Computed values

When tetragonal CaAg6 in I4/mmm is calculated with r²SCAN, the ρ is 8.31 g/cc, the ΔE vs. competing phases is 9 meV atom⁻¹, the energy of cohesion is 2.89 eV/atom and the DOS at E_F is 0.33 per eV per atom.

When orthorhombic Cu6Al2Si in Immm is calculated with r²SCAN, the ρλ figure of merit is 12.1 10⁻¹⁶ Ω m², the ρλ along the best axis is 9.7 10⁻¹⁶ Ω m², the resistivity times electron mean free path along the axis where the product is largest is 18.3 10⁻¹⁶ Ω m² and the spin polarization P of the electric current (P < 0 for minority spin) is 0.00 %.

When In4GaN5 in Pna21 is calculated with r2SCAN+rVV10, the shear modulus is 64 GPa and the Young's modulus is 169 GPa.

We ran r2SCAN+DMFT at 600 K with no U on the anions and a fixed double counting, paramagnetic, from the conductivity under 0.5 eV on cubic Fe3Sb in Pm-3n (double counting: fixed, bands: r2scan, kelvin: 600, wavelength: 5000) and found that its plasma energy from the DMFT conductivity integrated up to 0.5 eV is 3.94 eV.

When monoclinic dysprosium titanate in P2_1 is calculated with r²SCAN, the ρ is 6.90 g/cc and the ΔE vs. competing phases is -21 meV atom⁻¹. In experiments on Dy2Ti2O7 (Fd-3m), the density is 6870 kg/m³.

When Ag2GeTe2Se in Cmc21 is calculated with r2SCAN+rVV10, the volume per atom is 28.8 Å3/atom.

We ran HSE06, of the electrons alone, at long wavelengths on Ti3TeO8 in P2/c and found that its birefringence is 0.165 and its RI is 2.390.

We ran r²SCAN on rhombohedral lithium bismuthate in R-3 and found that its static ε_r is 13.4.

When the (10-1) facet of monoclinic strontium gallate in P2_1 is calculated with r²SCAN, the surface energy σ is 1.25 J/m^2.

When K3NaMo2O8 in P-3m1 is calculated with r2SCAN+rVV10, the shear modulus is 18 GPa and the Young's modulus is 46 GPa.

We ran r2SCAN+rVV10 on rhombohedral Li5SrMgBi2Sb in R3m and found that its magnetization M is 0.00 Bohr magnetons per atom.

When orthorhombic WReB4 in Pmma is calculated with r²SCAN, the volume per atom is 9.3 Å3/atom.

We ran r²SCAN on the (01-18) surface of V2Mo3 in R-3m and found that its surface energy σ is 3.20 J/m^2.

When Re2SeS3 in P-1 is calculated with vdW-DF-cx, the calculated band gap is 0.91 eV.

We ran r2SCAN+rVV10 on monoclinic Hg3TeI4 in Cc and found that its shear modulus is 5 GPa and its Young's modulus is 13 GPa.

We ran HSE06 on monoclinic ZrTi3O8 in Pc and found that its high-frequency dielectric constant is 5.15, its lowest zone-center optical phonon frequency is 108 cm-1 and its maximum zone-center phonon frequency with LO-TO splitting is 881 cm-1.